DFT results

Calculations on bismuth substituting for antimony (5-fold site) in SrCu₂Sb₂ (space group No. 129) (12.5% Bi doping) with GGA-PBEsol (remark: doubtful) yield an electronic DOS in a window of about ±0.4 eV centered on the Fermi energy of 0.256 states/eV per atom.
Calculations on Sn₂SiGe₃ (space group No. 156) with r2SCAN+SOC yield an electronic DOS in a window of about ±0.4 eV centered on the Fermi energy of 0.054 states/eV per atom.
Calculations on zirconium substituting for titanium in HfTiSi₂ (space group No. 31) (12.5% Zr doping) with GGA-PBEsol yield an electronic DOS in a window of about ±0.4 eV centered on the Fermi energy of 0.343 states/eV per atom.
With LAK, we obtain for HfReS₂Se₂ (space group No. 187) an electronic DOS in a window of about ±0.4 eV centered on the Fermi energy of 0.331 states/eV per atom.
Calculations on IrRu3 (space group Imm2) with GGA-PBEsol yield an electronic DOS in a window of about ±0.4 eV centered on the Fermi energy of 0.821 states/eV per atom, an orientationally averaged unscreened plasma frequency of 8.290 eV, a directionally averaged resistivity–mean free path product of 4.922 10⁻¹⁶ Ω m² and an enthalpy of mixing ΔH_mix with respect to pure P63/mmc ruthenium and P63/mmc iridium of -62.08 meV/atom.
Calculations on Cu₃Au₅ (space group No. 139) with PW91 yield an electronic DOS in a window of about ±0.4 eV centered on the Fermi energy of 0.276 states/eV per atom.
Calculations on a 2D sheet of HfSnSe₄ with GGA-PBE yield an electronic DOS in a window of about ±0.4 eV centered on the Fermi energy of 0.212 states/eV per atom.
With GGA-PBEsol, we obtain for Ag (space group No. 225) (remark: doubtful) an electronic DOS in a window of about ±0.4 eV centered on the Fermi energy of 0.326 states/eV per atom.